Computed values

Q: What does ωB97X-D3(BJ) give for the transition state of the gas-phase protolysis MoF6 + (CH3)3CNH2 → Mo((CH3)3CNH)F5 + HF (singlet path)?
A: The r_Mo–F (breaking bond) is 2.46 Å, the Mayer bond index of the breaking Mo···F bond is 0.38, the r_H–N (breaking bond) is 1.45 Å, the Mayer bond index of the breaking H···N bond is 0.23, the d(Mo–N) of the forming bond is 2.05 Å and the forming-bond Mo-N Mayer BO is 0.93.

Task: estimate the r2SCAN + a Boltzmann size-effect model result for Y$_{2}$Rh$_{3}$Ge [R$\bar{3}$m] ((10$\bar{1}$0) single crystal, in-plane transport perpendicular to [$\bar{1}$2$\bar{1}$0], fully diffuse surface scattering (p = 0)) (remark: not checked against measurements; its bulk resistivity comes from a calculation that missed its lab check).
Answer: line resistivity at 295 K (5 nm CD, aspect ratio 1) 27.6 μΩ·cm, line resistivity at 295 K (10 nm CD, aspect ratio 1) 21.8 μΩ·cm and line resistivity at 295 K (20 nm CD, aspect ratio 1) 18.9 μΩ·cm

Q: What does r2SCAN+rVV10 give for Co-substituted m-phase HfO$_{2}$ (P21/c) with a Co cation fraction of 3.12% and a compensating O-vacancy fraction of 1.56% (zero external stress, random alloy modelled by one Hf$_{31}$CoO$_{63}$ SQS) (remark: not checked against measurements)?
A: The orientationally averaged ε$_{∞}$ is 4.57.

Task: estimate the PBEsol result for H$_{i}$ in Ru (at the global minimum of its migration energy profile) (remark: this method missed its lab check).
Answer: isotropic elastic dipole (positive for lattice expansion) 4.7 eV

Q: What does harmonic transition-state theory on RPBE//rev-vdW-DF2 give for dissociation of adsorbed AlH$_{3}$I into AlH$_{2}$I* and H* on Al-terminated θ-CuAl$_{2}$(001)?
A: The log10(k$_{f}$/s⁻¹) at 200 °C is 9.0, the log10(k$_{f}$/s⁻¹) at 300 °C is 9.8, the log10(k$_{f}$/s⁻¹) at 400 °C is 10.4 and the log10 of the reverse rate coefficient in s⁻¹ per surface site at 300 °C, for unit coverages of the reacting species is 11.5.

Task: estimate the HSE06 on r2SCAN geometries result for an O atom (bonded to 2 In and 1 Ga; 3.35 Å from the defect) at an O vacancy (charge +2; the missing O was bonded to 3 In; nearest metals In at 2.6 Å, In at 2.6 Å, In at 2.7 Å, In at 3.1 Å and In at 3.5 Å) in amorphous In-Ga-Zn oxide (In:Ga:Zn = 3:1:1) (remark: such values missed their lab check; a learned potential made the glass).
Answer: C_Q(¹⁷O) 5.77 MHz

Q: What does transition-state theory on r2SCAN+rVV10 give for the reaction Si-O + HF → Si-F + H-O of one molecule with one Si-O bond in fluorinated silicate glass (SiOF) containing 7 at.% F (Si$_{36}$F$_{8}$O$_{68}$ cell) (one representative site, d(Si–O) = 1.62 Å, ∠Si–O–Si = 142°, attacked Si bound to 4 O, leaving O to 2 Si) (remark: not checked against measurements; the glass is a bond-switching model; may be several orders of magnitude too high; no tunnelling or back reaction)?
A: The base-10 logarithm of the unimolecular rate constant in s⁻¹ for reaction of the pre-reactive complex at 25 °C is -11.3 and the log10 per-bond rate (s⁻¹, equilibrated with 1 bar of gas, 25 °C) is -11.3.

Q: What does PBEsol give for interstitial H at the coincidence interface of B20 CoSi(001) with O-terminated α-quartz SiO2(0001) (one impurity atom per 1.54 nm², near-coincidence match of 8:7 surface cells, in-plane rotation 0°, misfit accommodated by straining SiO$_{2}$ 2.9% and 1.8%) (remark: not checked against measurements; an idealized interface, with no sites tried inside the SiO2; the partner has distorted; the host has moments that may be an artifact; the interface was relaxed in a higher electronic state)?
A: The E$_{seg}$,min (bulk interstitial reference in CoSi, negative = bound) is -1.04 eV.

Task: estimate the r2SCAN+rVV10 result for Pca2₁ HfO$_{2}$ with 6.25% Al on cation sites, compensated by vacancies on 1.56% of O sites (coherent with the (111) plane of the polar phase at +3% biaxial strain, in its own most stable orientation, one SQS supercell (Hf$_{30}$Al$_{2}$O$_{63}$)) (remark: the best-oriented polar phase is strongly distorted).
Answer: mean net Bader charge of Al 2.59 e, mean net Bader charge of Hf 2.73 e and mean net Bader charge of O -1.38 e

Task: estimate the ωB97M-V//ωB97X-D3(BJ) result for gaseous Y(NH2)3 (name: triamidoyttrium) (remark: not checked against measurements).
Answer: ionization energy without geometry relaxation 8.73 eV, IE_ad 8.08 eV, adiabatic electron affinity (AEA) 0.12 eV and vertical electron detachment energy of the anion 0.38 eV

Q: What does harmonic transition-state theory on rev-vdW-DF2 give for splitting of chemisorbed SiHOCH$_{3}$ into adsorbed SiOCH$_{3}$ and a hydrogen adatom on Si-terminated NbSi$_{2}$(10$\bar{1}$2) (remark: this method missed its lab check on barriers; the surface itself rearranges)?
A: The log10(k$_{f}$/s⁻¹) at 200 °C is 12.8, the log10(k$_{f}$/s⁻¹) at 300 °C is 12.9 and the log10(k$_{f}$/s⁻¹) at 400 °C is 12.9.

Q: What does RPBE + Boltzmann transport with electron-phonon scattering give for LaMg$_{3}$ [Fm$\bar{3}$m] (remark: the same calculation in r2SCAN missed its lab check on Hall coefficients for a constant mean free path)?
A: The ordinary low-field Hall coefficient R$_{H}$ at 295 K (negative for electrons) is -4.32 ×10⁻¹⁰ m³/C and the phonon-limited Hall mobility μ$_{H}$ at 295 K is 20 cm²/Vs.

Task: estimate the PBE0-D3(BJ)//ωB97X-D3(BJ) result for gaseous S2Cl2 (name: disulfur dichloride).
Answer: ionization energy without geometry relaxation 9.83 eV and IE_ad 9.27 eV

Q: What does PBE0-D3(BJ)/SMD//B3LYP-D4 give for the aqueous cleavage of the Si-N bond of Si(NHSiH3)2(OH)-NHSiH3 (a cluster model of silicon nitride) by H2F3⁻ (3 further explicit waters, etchant at 1 mol/L, associative path) (remark: this method missed its lab check; the change with temperature is unreliable; ωB97M-V's Si-N barriers are far below those from measured etch rates)?
A: The log10 of the pseudo-first-order Eyring rate constant per bond in s⁻¹ at 80 °C and 1 mol/L etchant is 3.8.

Q: What does HSE06 on r2SCAN geometries give for an O atom (bonded to 2 Ga and 1 Zn; 3.74 Å from the defect) at an O vacancy holding one H (charge -1; as H on metal; the missing O was bonded to 2 In and 2 Zn; nearest metals In at 1.5 Å, In at 2.1 Å, Zn at 2.5 Å, Zn at 2.6 Å and Ga at 3.9 Å) in low-density a-InGaZnO$_{4}$ (ρ = 5.24 g/cm³) (remark: such values missed their lab check; a learned potential made the glass; metals trap two of the electrons, and in HSE06 such forms are almost never as stable as charge +1)?
A: The C_Q(¹⁷O) is 4.03 MHz.

Q: What does transition-state theory on r2SCAN+rVV10 give for the etch step (*O)SiF3 + COF2(g) → *OCOF + SiF4(g) (COF2 breaking the last Si-O back bond; once the site has reacted with 2 HF) on α-cristobalite SiO2(101) with 4.9 single silanols per nm² (1.63 nm² cell) (remark: this method missed its lab check on barriers)?
A: The decadic logarithm of the barrier-crossing frequency per vacant site in s⁻¹ from the gas at 1 Torr and 25 °C is -32.0, the decadic logarithm of the barrier-crossing frequency per vacant site in s⁻¹ from the gas at 1 Torr and 250 °C is -18.9, the decadic logarithm of the barrier-crossing frequency per vacant site in s⁻¹ from the gas at 1 Torr and 600 °C is -11.7, the log₁₀ of the surface reaction rate constant k (s⁻¹) from the adsorbed state at 25 °C is -27.2, the log₁₀ of the surface reaction rate constant k (s⁻¹) from the adsorbed state at 250 °C is -11.7 and the log₁₀ of the surface reaction rate constant k (s⁻¹) from the adsorbed state at 600 °C is -3.4.

Q: What does scalar-relativistic LDA give for a single gas-phase pair of neutral B and Ge atoms (lowest-lying state found, measured from the free-atom dissociation limit) (remark: not checked against measurements)?
A: The two-body interaction energy at 1.4 Å separation is 1.120 eV, the two-body interaction energy at 1.5 Å separation is -0.997 eV and the two-body interaction energy at 1.6 Å separation is -2.260 eV.

Task: estimate the RPBE//r2SCAN+rVV10 result for β-Si$_{3}$N$_{4}$(10$\bar{1}$0) after exchange of 4.5 N/nm² for F at a F:N ratio of 3:1, starting from the bare surface (surface area of 1.32 nm² per cell) (remark: a rebuilt layer, which a real surface needn't reach).
Answer: vacuum level shift relative to the unmodified surface, referenced to the electrostatic potential deep in the slab 0.78 eV

Q: What does B2GP-PLYP-D3(BJ)//ωB97X-D3(BJ) give for the gas-phase ion-pair formation e⁻ + SiCl2(NH2)2 → SiCl(NH2)2⁺ + Cl⁻ + e⁻ (remark: not checked against measurements)?
A: The thermochemical onset at 0 K is 7.50 eV.

Q: What does PBEsol on r2SCAN+rVV10 geometries give for Ba-site-substituted BaTiO$_{3}$ in the perovskite structure (3 Ca per 8 f.u.) (zero-stress SQS, single configuration, sp. gr. Pmm2, pseudocubic c ≥ b ≥ a) (remark: not checked against measurements)?
A: The site-averaged aa component of the Ca Born effective charge tensor is 2.56 e, the average Born effective charge of Ca along the b axis is 2.55 e, the mean Z*$_{cc}$(Ca) is 2.59 e, the site-averaged aa component of the Ba Born effective charge tensor is 2.71 e, the average Born effective charge of Ba along the b axis is 2.73 e and the mean Z*$_{cc}$(Ba) is 2.89 e.

Task: estimate the scalar-relativistic r2SCAN result for the Hg–Hg pair (neutral atoms, isolated) (lowest-lying state found, measured from the free-atom dissociation limit) (remark: not checked against measurements).
Answer: two-body interaction energy at 0.45 Å separation 8309.9 eV, two-body interaction energy at 0.5 Å separation 5785.2 eV, two-body interaction energy at 0.6 Å separation 3047.4 eV, two-body interaction energy at 0.7 Å separation 1726.7 eV, two-body interaction energy at 0.8 Å separation 1021.1 eV and two-body interaction energy at 0.9 Å separation 626.0 eV

Task: estimate the PBEsol ΔSCF on r2SCAN+rVV10 geometries result for a surface Si atom (bonded to 3 Co and 2 Si, and to O of the adsorbate; level with the adsorbate-free surface's top heavy atom) beside reacted CF3COOH (split into OH (on Co and Si) and C2F3O (on Co and Si)) on pristine CoSi$_{2}$(111) terminated by a complete Si–Co–Si triple layer (adsorbate coverage of 0.91 per nm²) (remark: its lab check passed, but had no case like this; other products may be lower).
Answer: binding energy of the Si 2p3/2 photoemission line (zero at the Fermi level, calibrated using one measured line) 99.93 eV and Si 2p3/2 BE shift from the substrate signal 0.36 eV

Q: What does scalar-relativistic PBE0 give for a single gas-phase pair of neutral V and Ga atoms (lowest-lying state found, measured from the free-atom dissociation limit) (remark: not checked against measurements)?
A: The two-body interaction energy at 2 Å separation is -0.097 eV and the two-body interaction energy at 2.2 Å separation is -1.039 eV.

Task: estimate the r2SCAN+rVV10 result for hafnium-doped, cation-deficient Al$_{0.67}$Sc$_{0.33}$N, hexagonal BN-like polymorph with planarity enforced, 6.25% dopant and 2.08% compensating vacancies on cation sites (zero external stress, random alloy modelled by one Al$_{28}$Sc$_{16}$Hf$_{3}$N$_{48}$ SQS).
Answer: effective number of nearest neighbors of N 4.4 and mean bond length around N 2.025 Å

Q: What does rev-vdW-DF2 give for Co(acac)2 adsorbed on Al/Co-terminated CoAl(110) precovered with 4.4 C2H5 per nm² (1.6 nm² cell, acac: acetylacetonate)?
A: The q$_{ads}$ (Bader) is -0.12 e, the change in work function due to adsorption is 0.23 eV and the ω$_{max}$ of the adsorbate (harmonic) is 3135 cm⁻¹.

Q: What does r2SCAN+rVV10 give for bis(tert-butylimido)bis(dimethylamido)molybdenum adsorbed on a full inhibitor layer of acetic acid (bound by AcOH → C2H3O* + O* + ½ H2; 3.9 per nm²), less one molecule per cell, on clean (110) surface of molybdenum (A = 1.54 nm² per cell)?
A: The shortest H–Mo distance between the molecule and the surface (H in the molecule, Mo in the surface) is 3.18 Å, the vertical position of the precursor's Mo atom relative to the topmost non-hydrogen atom of the unperturbed layer, positive above is 2.8 Å and the net Bader charge on the adsorbed molecule is 0.00 e.

Task: estimate the RPBE//r2SCAN+rVV10 result for the reaction SiH2CH3* → SiH2* + CH3* (decomposition of an adsorbed fragment; the group's CH3 moves to a surface Si atom that is three or more bonds from its site, and its Si atom bonds to a surface Ge atom that is two bonds from its site) at the two atoms of one dimer (Si-SiH2CH3 and Si-H) on otherwise clean Si$_{0.5}$Ge$_{0.5}$(001)-(2×1) coherently strained to Si (−2.0% strain) (A = 2.36 nm² per surface cell) (remark: r2SCAN+rVV10 missed its lab check on barriers; a state with two lone dangling bonds may have a lower, spin-polarized form; one random arrangement of the alloy).
Answer: activation barrier relative to the start of the reaction pathway 1.42 eV and reverse barrier height E$_{b}$,rev 1.13 eV

Q: What does DD-RSH-CAM give for interstitial Pd in cubic Y2O3 [Ia-3]?
A: The closest palladium–oxygen distance, charge state +4 is 2.01 Å, the closest palladium–oxygen distance, charge state +3 is 2.03 Å, the closest palladium–oxygen distance, charge state +2 is 2.24 Å, the closest palladium–oxygen distance, charge state +1 is 2.27 Å, the closest palladium–oxygen distance, charge state 0 is 1.99 Å and the closest palladium–oxygen distance, charge state -2 is 2.41 Å.

Q: What does r²SCAN give for Mg-Ge co-doped wurtzite GaN with 16.7% Mg and 16.7% Ge on the cation sites (zero external stress, random alloy modelled by one Ga$_{32}$Mg$_{8}$Ge$_{8}$N$_{48}$ SQS) (remark: not checked against measurements)?
A: The clamped static relative permittivity perpendicular to the c axis is 9.69 and the κ$_{33}$ (static, fixed strain) is 10.67.

Task: estimate the r²SCAN result for the extrinsic Frank partial in ZnSe [F$\bar{4}$3m] (Burgers vector b = 1/3⟨111⟩, dislocation line ∥ ⟨110⟩, stacking fault plane (111), most stable core found, periodic dipole array, core–core distance 20 Å) (remark: not checked against measurements).
Answer: dislocation core energy per unit length (core radius r$_{c}$ = b), average of the Se and Zn cores 0.764 eV/Å, total energy per unit length of dislocation line, E$_{core}$ + E$_{el}$ + E$_{SF}$, Se/Zn core average 0.911 eV/Å, pre-logarithmic factor of the dislocation elastic energy 0.240 eV/Å and average excess volume per unit length of the Se-core and Zn-core dislocations 0.9 Å³/Å

Q: What does rev-vdW-DF2//r2SCAN+rVV10 give for the reaction SiMe3(NHSiMe3) → hmds* + H* (by N-H scission; SiMe3(NHSiMe3) = hexamethyldisilazane) on clean (111) surface of copper (A = 0.88 nm² per cell) (remark: not checked against measurements)?
A: The energy of the adsorbed products relative to the separated reactants, with surface annealing is 0.58 eV.

Task: estimate the r2SCAN with HSE06 band edges result for Mo$_{Mg}$ in rutile MgF$_{2}$ [P4$_{2}$/mnm] (remark: less sure for a partly filled d or f shell; an unsure finite-size correction; the host's gap may be too narrow).
Answer: E(+/2+) - E$_{VBM}$ 2.67 eV and E$_{CBM}$ - E(+/2+) 6.80 eV